DFT results

Crystal & Symmetry & System & Method & Electronic density of states near the Fermi level (within about 0.2 eV) [states/eV per atom] \\
\hline
tetragonal Ti-Mo compound Ti$_3$Mo$_5$ & #123 & -2.4% (110) biaxial strain & LDA & 1.039 \\
tetragonal Ca-Li-Ga compound CaLiGa$_3$ & #119 & -3% [100] uniaxial strain & OFR2 & 0.358 \\